Calculations on TiMoSe<sub>2</sub>S<sub>2</sub> [P-6m2, No. 187] with PBE+D3(BJ) yield a ΔH<sub>f</sub> of -0.95 eV/atom.
Calculations on InAl<sub>3</sub>O<sub>6</sub> [Cm, No. 8] with DFT (r2SCAN) (remark: doubtful: it includes the strain energy of another functional's geometry) yield a ΔH<sub>f</sub> of -2.75 eV/atom.
Calculations on Ga2AlSb3 [P63mc] with PET-OMAD-S (machine-learned potential) yield a V/N of 28.7 Å³/atom.
Calculations on ruthenium dioxide [P4<sub>2</sub>/mnm, No. 136] (at 1.5 GPa) with DFT (PBE) yield a unit cell dimension a of 4.513 angstrom, a unit-cell edge length c of 3.118 angstrom, a theoretical density of 6.958 g cm⁻³, a mean nearest-neighbor separation of 1.951 angstrom, a distance from oxygen to the closest atom in its first coordination shell of 1.951 angstrom and a longest O bond length in the first coordination shell of 1.992 angstrom. In the lab, RuO2 (tetragonal, P42/mnm) at ambient pressure shows a = 4.51, c = 3.11 Å and a density of 6970 kg/m³ (298 K).
With DFT-LDA, we obtain for indium antimonide [P6<sub>3</sub>/mmc, No. 194] (remark: doubtful: it includes the strain energy of another functional's geometry) a ΔH<sub>f</sub> of 0.04 eV/atom. In experiments on InSb (zincblende, F-43m), the formation enthalpy is -30.5 kJ/mol, or -0.158 eV/atom (300 K).
With vdW-DF-C09, we obtain for HfMoTiN3 [Imm2] a computed bandgap of 0.00 eV.
Calculations on InSn<sub>4</sub> [Ccce, No. 68] with vdW-DF-C09 yield a D(E) averaged from about 0.2 eV below to about 0.2 eV above E<sub>F</sub> of 0.528 states/eV per atom.
Calculations on HfTiI8 [P2] with PET-MAD-S 1.6+D3(BJ) (machine-learned potential) yield a V/N of 38.6 Å³/atom.
Calculations on ZnSiPBi [R3m, No. 160] (at 1 GPa) with AM05 yield a V/N of 24.1 Å³/atom.
Calculations on CuAu-ordered Ga<sub>2</sub>PAs (+2% biaxial strain parallel to (100)) with GFN1-xTB (tight binding) yield a V/N of 23.8 Å³/atom.
With DFT (r2SCAN), we obtain for Ba<sub>2</sub>CaTi<sub>3</sub>O<sub>9</sub> [Cmmm, No. 65] (shear strain of +3.6% between the [001] and [100] directions) (remark: doubtful: the result may have an error that comes from the set-up or the analysis) an average electron effective mass of 0.62 m_0.
Calculations on MgGeZnO3 [P3m1] with DFT (PBE) yield a computed smallest valence-to-conduction band gap at the same k-point of 0.915 eV.
With rigid-ion Morse (force field), we obtain for MnZn5O6 [P3m1] a softest optical mode frequency at q = 0 (negative if unstable) of 48.77 cm-1.
With PET-MAD-S 1.6 (machine-learned potential), we obtain for W<sub>2</sub>Se<sub>3</sub>Te [P-3m1, No. 164] (remark: doubtful: it includes the strain energy of another functional's geometry) an energy per atom referenced to the P3m1-ordered phase with 6% unlike pairs of 1.858 meV atom⁻¹.
With PBE+U, we obtain for Na<sub>3</sub>Ni<sub>2</sub>F<sub>7</sub> [I4/mmm, No. 139] a max. atomic spin moment m<sub>s</sub> of 1.820 Bohr magnetons.
With EAM (force field), we obtain for ZrAl [P4/mmm] (-0.8% uniaxial strain along [001]) a total energy per atom referenced to zero strain of 0.087 meV atom⁻¹ and a σ (uniaxial, tension positive) of -0.162 GPa.
Calculations on CoZnOTe [R3m, No. 160] (+1% biaxial strain parallel to (0001)) with DFT (r2SCAN) yield a D(E) averaged from about 0.2 eV below to about 0.2 eV above E<sub>F</sub> of 0.430 states/eV per atom and an avg. Fermi velocity v<sub>F</sub> of 2.640 10⁵ m/s.
Calculations on InRuSn<sub>4</sub> [I4/mcm, No. 140] with DFT (r2SCAN) yield a single-crystal elastic constant C33 of 127.7 GPa and a single-crystal elastic constant C44 of 5.42 GPa.
Calculations on scandium tantalate [Pnc2, No. 30] (uniaxial strain ∥ [001]: -1.6%) with DFT (PBEsol) yield a longest O bond length in the first coordination shell of 2.138 angstrom and an average strain perpendicular to the loading direction of 0.464 %.
Calculations on an ultrathin sheet of NiSnO<sub>2</sub>Cl<sub>2</sub> with revPBE yield a magnetization M of 0.33 Bohr magnetons per atom.
With DFT (PBEsol), we obtain for BeCu<sub>2</sub> [Fd-3m, No. 227] a V/N of 11.7 Å³/atom.
With DFT (PBEsol), we obtain for InCuNiSn [F-43m, No. 216] a theoretical density of 8.684 g cm⁻³, a mean nearest-neighbor separation of 2.806 angstrom, a unit cell dimension a of 6.480 angstrom and an average of the 8 shortest interatomic distances from the In site of 2.806 angstrom.
With MS2, we obtain for D019 V<sub>3</sub>Sn (at 2 GPa) a computed bandgap of 0.00 eV. As measured, V3Sn (A15, Pm-3n) at ambient pressure has a band gap of 0 eV (a metal, no gap).
With DFT (PBE), we obtain for GeSi5 [P3m1] (+2% uniaxial strain along [0001]) an average electron effective mass of 0.27 m_0.
Calculations on La<sub>2</sub>NiIn<sub>8</sub> [P4/mmm, No. 123] with DFT (PBE) yield a unit cell dimension a of 4.725 angstrom and a unit-cell edge length c of 12.50 angstrom.
Calculations on CrNbS<sub>4</sub> [Cmmm, No. 65] with PET-OMat-S (machine-learned potential) yield a V/N of 19.3 Å³/atom.
Calculations on LiPt<sub>2</sub>CuO<sub>6</sub> [R32, No. 155] with AM05 (remark: doubtful) yield a V/N of 10.2 Å³/atom.
Calculations on anatase-type SnO2 [I41/amd] with HSE06@PBE yield a computed bandgap of 3.25 eV. In the lab, SnO2 (rutile, P42/mnm) shows a band gap of 3.5 eV.
Calculations on MgZnW<sub>2</sub>O<sub>8</sub> [P2, No. 3] (+3% biaxial strain parallel to (001)) with hybrid DFT (HSE06) yield a computed smallest valence-to-conduction band gap at the same k-point of 4.364 eV.
With DFT (r2SCAN), we obtain for KBa4Sb3O [I4/mcm] (-1.5% biaxial strain in the (010) plane) a V/N of 36.0 Å³/atom.
Calculations on nevskite (bismuth monoselenide) (-1.6% biaxial strain parallel to (0001)) with PET-MAD-S 1.6+D3(BJ) (machine-learned potential) yield a total energy per atom referenced to zero strain of 2.843 meV atom⁻¹ and a mean in-plane stress σ<sub>∥</sub> (positive = tensile) of -0.966 GPa.
Calculations on Sc<sub>2</sub>B<sub>3</sub>N<sub>5</sub> [R3m, No. 160] with PET-OMAD-S (machine-learned potential) yield a softest optical mode frequency at q = 0 (negative if unstable) of -203.5 cm-1.